Calculated properties

crystal & space group & case & theory & remark & energy of formation [eV/atom] & experiment \\
\hline
Zr2TeSe3 & - & freestanding sheet & PBEsol & - & -1.19 & - \\
vanadium tungsten silicide VWSi4 & Cmmm, #65 & - & PBE+rVV10L & doubtful: it includes the strain energy of another functional's geometry & -0.42 & - \\
sillimanite (Al2SiO5) & Pnma & - & SevenNet-0 (machine-learned potential) & - & -2.97 & formation enthalpy -623.7 kcal/mol (sillimanite, 298 K) \\
Pt2Ga3 & P-3m1 & - & PBEsol & - & -0.61 & - \\